NiB2O4 in C2/c, no. 15, transition: Néel
functional: HSE06 fit to orders, Monte Carlo
T_N from exchange constants fitted to HSE06 energies of spin configurations: 12 K

FePdF6 in C2/c, no. 15
functional: r2SCAN+U
remark: the magnetic order is undecided
magnetic moment: 0.0 μ_B/atom

YBiCo2Se5 in C2, no. 5
functional: r2SCAN+rVV10
crystallographic density Dx: 6.24 g/cm3
energy relative to competing phases: 63 meV per atom
atomisation energy per atom: 4.18 eV atom⁻¹

Sc2Be2C2S in P6_3/mmc, no. 194
functional: HSE06
computed E_gap: 1.2 eV

AgSnBr3 in Cm
functional: r2SCAN+rVV10
cell volume per atom: 30 Å³/atom

V4Rh in C2/m, no. 12, (40-1) facet
functional: r2SCAN
specific surface energy: 2.8 J/m2

corundum-type Co2O3
functional: r2SCAN+U
bulk modulus B0: 276 GPa

Ta2NO7 in Pm
functional: r2SCAN+rVV10
crystallographic density Dx: 5.52 g/cm3
energy relative to competing phases: 201 meV per atom
atomisation energy per atom: 6.20 eV atom⁻¹

HfZr2O6 in Pca2_1, no. 29
functional: r2SCAN
enthalpy of formation: -3.7 eV atom⁻¹

Sr2In3N2 in Cmcm, no. 63
functional: r2SCAN
enthalpy of formation: -0.5 eV atom⁻¹

HB3O5 in P2_1, no. 4, (100) facet
functional: r2SCAN
specific surface energy: 0.3 J/m2

CaZrO in I4_1md, no. 109
functional: r2SCAN
cell volume per atom: 18 Å³/atom